Computed values

[r2SCAN+D3(BJ)] cesium uranate (Cs2UO4) (space group I4/mmm): volume = 20.4 Å³ per atom
[LAK] Ga4P2AsSb (space group P3m1): theoretical band gap = 0.21 eV